First-principles data

Crystal	Symmetry	Functional	Crystal density [g/cc]	Decomposition energy (negative if stable) [meV atom⁻¹]
La4Si4O13	P-1	DFT (LDA)	5.35	43